Calculated properties

Q: What does DFT (r2SCAN) give for a Be dopant on a Ga site in hexagonal gallium(III) nitride (total magnetic moment 1 μB for q = 0 and 0 μB for q = -1) (remark: one charge would lose its carrier to a band; this level is far from its measurements; such barriers missed their lab check, and real ones can be far lower)?
A: The electron capture barrier Eb (classical, CCD, initial charge state q = 0) is 0.87 eV.

Q: What does optB88-vdW//r2SCAN+rVV10 give for the reaction HfCp(NMe2)3 → C11H22HfN3* + H* (by C-H scission; HfCp(NMe2)3 = (cyclopentadienyl)tris(dimethylamido)hafnium) at a full inhibitor layer of CF3COOH (bound by CF3COOH → C2O2F3* + ½ H2; 6.3 per nm²) on clean (0001) surface of ruthenium (slab cell with a surface area of 1.57 nm²) (remark: not checked against measurements; from a constrained structure, not a true saddle; the adsorbed precursor is ionized, so this holds only at about one per cell; the inhibitors move aside, over an unknown barrier)?
A: The activation energy from the adsorbed state is 5.53 eV.

Q: What does LAK on r2SCAN geometries give for a Zn atom (bonded to 4 O; 2.86 Å from the defect) at interstitial H (charge +1; as a hydroxyl; nearest metals Ga at 2.3 Å, Ga at 2.7 Å, In at 2.8 Å, Zn at 2.9 Å and In at 3.0 Å) in amorphous InGaZnO₄ quenched at 3 K/ps (remark: such values missed their lab check; a learned potential made the glass; includes a lasting rearrangement of the glass)?
A: The ⁶⁷Zn quadrupole coupling constant (C_Q) is 34.3 MHz.

Q: What does PBEsol + transition-state theory with r2SCAN vibrations give for the Si vacancy on Si-terminated MnP-type RhSi(011) (ideal cut, lowest-energy termination) (remark: the same calculation in r2SCAN missed its lab check on pure metals' adatoms)?
A: The log10 of the defect diffusion coefficient along [100] in cm²/s at 300 °C is -23.1, the base-10 logarithm of the surface mass-transport coefficient δD in cm³ s⁻¹ in the [100] direction at 100 °C, stoichiometric material is -59.9, the base-10 logarithm of the surface mass-transport coefficient δD in cm³ s⁻¹ in the [100] direction at 300 °C, stoichiometric material is -41.7 and the base-10 logarithm of the surface mass-transport coefficient δD in cm³ s⁻¹ in the [100] direction at 400 °C, stoichiometric material is -36.6.

Task: estimate the B2GP-PLYP-D3(BJ)//ωB97X-D3(BJ) result for dissociative electron ionisation of an isolated HfH₃Cl molecule giving neutral HfH₂Cl, H⁺ and 2 outgoing electrons (remark: not checked against measurements).
Answer: thermodynamic threshold (T = 0 K) 16.85 eV

Q: What does r2SCAN+rVV10//rev-vdW-DF2 give for Ir(CH₂CHCH₂)(a) → Ir(CH₂CHCH)(a) + H(a) on IrAl(110)-Al/Ir (remark: this method puts whole depositions too far uphill)?
A: The energy of reaction with all species adsorbed separately is -0.18 eV.

Task: estimate the PBEsol on HSE06 geometries result for an O vacancy defect next to a N dopant on an O site in zircon-type hafnium orthosilicate (charge +2, spin 1/2, about Cs symmetry, nucleus: O with 1 Si at 1.63 Å and 2 Hf at 2.12 to 2.30 Å, 2.71 Å from the atom with the most spin, mean of 2 alike) (remark: the sign means little, as η is near 1).
Answer: electric quadrupole interaction constant eQV_zz/h of O-17 -2.43 MHz

Q: What does HSE06 on r2SCAN geometries give for Te_Si at the 90° Shockley partial in silicon in Fd-3m, No. 227 (Burgers vector 1/6⟨112⟩, line along ⟨110⟩, glide plane (111), core structure: glide set, with the double-period reconstruction, one defect per 15.4 Å of line) (remark: not checked against measurements)?
A: The thermodynamically stable defect charge state at the core, midgap Fermi level is 1 e, the lowest-formation-energy charge state in the bulk crystal, EF at midgap is 2 e, the core-site defect level (+2/+1) above bulk Ev is 0.34 eV, the core-site defect level (+1/0) above bulk Ev is 0.66 eV, the +2/+1 charge-state transition energy in the bulk crystal, away from the dislocation, referenced to the bulk valence band edge is 0.76 eV and the +1/0 charge-state transition energy in the bulk crystal, away from the dislocation, referenced to the bulk valence band edge is 1.03 eV.

Q: What does PBEsol (partly with r2SCAN force constants) + T-matrix and Boltzmann transport give for F at an interstitial site in 3C-gallium(III) phosphide ([defect] = 1×10²⁰ cm⁻³, q = -1, ignoring scattering from mobile carriers) (remark: the same calculation in r2SCAN missed its lab check on dopants that give free carriers; the defect's scattering is probably a little low)?
A: The mode-averaged phonon-defect scattering rate at 0.5 THz with only the interatomic force constants (IFCs) perturbed is 0.012 ns⁻¹, the mode-averaged phonon-defect scattering rate at 1 THz with only the interatomic force constants (IFCs) perturbed is 0.22 ns⁻¹, the mode-averaged phonon-defect scattering rate at 1.5 THz with only the interatomic force constants (IFCs) perturbed is 1.8 ns⁻¹, the mode-averaged phonon-defect scattering rate at 2 THz with only the interatomic force constants (IFCs) perturbed is 31 ns⁻¹ and the mode-averaged phonon-defect scattering rate at 3 THz with only the interatomic force constants (IFCs) perturbed is 53 ns⁻¹.

Q: What does r2SCAN-D4//ωB97X-D3(BJ) give for the gas-phase ion-pair formation e⁻ + Hf(OH) → Hf⁺ + OH⁻ + e⁻ (remark: not checked against measurements; an atom's spin-orbit lowering may be too small)?
A: The thermodynamic threshold (T = 0 K) is 10.56 eV.

Q: What does r2SCAN+rVV10 give for one Re atom on free-standing graphene with a six-atom hole (one ring) whose 6 rim atoms are replaced by O (where it lands, in a periodic sheet of 66 atoms)?
A: The vacuum level on the atom's side minus Fermi level is 3.99 eV.

Task: estimate the HSE06 on r2SCAN geometries result for an O atom (bonded to 4 Zn; 3.42 Å from the defect) at an O vacancy holding one H (charge +1; as H on metal; the missing O was bonded to 1 In and 3 Zn; nearest metals Zn at 1.9 Å, In at 2.1 Å, Zn at 2.3 Å, Zn at 2.8 Å and Zn at 3.2 Å) in amorphous In-Zn-O with In:Zn = 1:3 (remark: such values missed their lab check; a learned potential made the glass).
Answer: oxygen-17 quadrupolar coupling C_Q 3.57 MHz

Q: What does r2SCAN+rVV10 give for a polar tetragonal (P4mm) PbTiO₃(001) slab between the (001) faces of two short-circuited vanadium electrodes (16 cation planes thick, ending in TiO2 below and PbO above, bcc V strained to fit the film, abrupt single-domain model, polarized away from the top interface, planes counted from the interface that the polarization points away from) (remark: not checked against measurements; the electrode is strained by up to 7.9%)?
A: The average Bader charge of the cations in cation plane 13 is 1.42 e, the average Bader charge of the cations in cation plane 14 is 2.26 e, the average Bader charge of the cations in cation plane 15 is 1.43 e and the average Bader charge of the cations in cation plane 16 is 1.75 e.

Task: estimate the binary-encounter-Bethe (BEB) theory on Hartree-Fock orbitals with an ωB97M-V threshold result for gaseous InMe(NHMe) (name: methyl(methylamido)indium) (remark: not checked against measurements).
Answer: maximum of the total ionization cross section σ_ion(E) for electron collisions 12.7 Å² and electron energy at the ionization cross section maximum 74 eV

Task: estimate the RPBE//rev-vdW-DF2 result for loss of one Cl atom from adsorbed SiClF to the surface, forming SiF* and Cl*, on Si-terminated MoSi₂(112) in the tetragonal phase.
Answer: reaction barrier measured from the adsorbed reactant 0.34 eV

Task: estimate the rev-vdW-DF2 result for an ordered monolayer of the phosphonic acid C10H6F17O3P (R-PO(OH)2 → RPO3* + H2, R = 1H,1H,2H,2H-perfluorodecyl) on pristine (100) facet of Cu (coverage 2.63 molecules nm⁻², 1 per surface cell).
Answer: tail gauche bond count 0 per cell, mean count of surface attachment bonds 4 per molecule and avg. bond length, adsorbate O to substrate Cu 1.98 Å

Task: estimate the PBEsol ΔSCF on r2SCAN+rVV10 geometries result for a Mo atom (in ClMoO2; bonded to 2 O and Cl, and to Si of the surface) of the adsorbed product of the step Si-H* + MoO2Cl2 → Si-MoO2Cl* + HCl on H/Si₀.₅Ge₀.₅(100)-(2×1) with two H per dimer, one on each atom (surface coverage 0.82 nm⁻²) (remark: its lab check passed, but had no case like this; one random arrangement of the alloy; its calibration, in a metal, may not carry over; the product may have lower forms; less sure, as electrons probably drifted into a level that the hole pulls down; less sure for a transition metal in a compound).
Answer: binding energy Eb of the molybdenum 3d5/2 level with respect to the vacuum level of the surface without adsorbates (calibrated to one measured line) 234.85 eV

Task: estimate the HSE06 on r2SCAN+rVV10 geometries result for Sm-doped polar orthorhombic ZrO₂ (Pca2₁) with Sm on 6.25% of cation sites and charge-compensating vacancies on 1.56% of O sites (zero stress, single Zr₃₀Sm₂O₆₃ SQS, homogeneous polarization switching via the tetragonal phase) (remark: not checked against measurements).
Answer: polarization reversal barrier 34.9 meV per formula unit

Q: What does r2SCAN on HSE06 geometries give for a Ge dopant on an Al site in corundum (aluminum oxide) (charge -2, spin 1/2, about C3 symmetry, nucleus: Ge with 3 O at 2.05 Å, part of the defect and with the most spin) (remark: this charge is never the stable one; the isotropic part lacks core polarization)?
A: The a_iso(⁷³Ge) is 44.0 MHz and the ⁷³Ge axial hyperfine parameter b (defined by A∥ = a + 2b) is -44.5 MHz.

Q: What does r2SCAN-D4//ωB97X-D3(BJ) give for gaseous RuCl2Br⁺ (triplet, cation of: bromodichlororuthenium) (remark: the singlet is spin-contaminated, so the true gap is probably about twice this; a ground state's spin is unsure)?
A: The electronic energy of the singlet state with respect to the triplet state is 0.37 eV.

Task: estimate the r2SCAN on HSE06 geometries result for an Au dopant on a Zn site in wurtzite zinc(II) oxide in P6₃mc, No. 186 (charge 0, spin 1/2, about Cs symmetry, nucleus: O with 3 Zn at 1.92 Å, 2.53 Å from the atom with the most spin) (remark: in a test radical the isotropic part was over 25% off the all-electron value).
Answer: isotropic ¹⁷O hyperfine constant A_iso -7.88 MHz and A_dip(¹⁷O) (A∥ = A_iso + 2A_dip) -4.80 MHz

Task: estimate the DFT (r2SCAN) result for a Zn atom (bonded to 4 O; 2.64 Å from the defect) at interstitial H (charge +1; as a hydroxyl; nearest metals Zn at 2.4 Å, Zn at 2.5 Å, Zn at 2.5 Å, Zn at 2.6 Å and Ga at 2.8 Å) in amorphous phase of In-Ga-Zn-O with 1:3:6 cation stoichiometry (remark: such values missed their lab check; a learned potential made the glass).
Answer: ⁶⁷Zn quadrupole coupling constant (C_Q) 28.5 MHz and quadrupolar asymmetry parameter ηQ 0.53

Q: What does RPBE on r2SCAN geometries give for glide on (111) with slip vector 1/2[1-10] in CuAu in P4/mmm, No. 123 (remark: not checked against measurements)?
A: The unstable SFE with out-of-plane relaxation only is 415 mJ/m².

Q: What does DFT (r2SCAN) give for Ir on Hf's site in HfO2 in Pca21?
A: The iridium Bader net charge at a total defect charge of +3 is 2.33 e, the iridium Bader net charge at a total defect charge of +2 is 2.26 e, the iridium Bader net charge at a total defect charge of 0 is 1.78 e, the iridium Bader net charge at a total defect charge of -1 is 1.42 e and the iridium Bader net charge at a total defect charge of -3 is 0.57 e.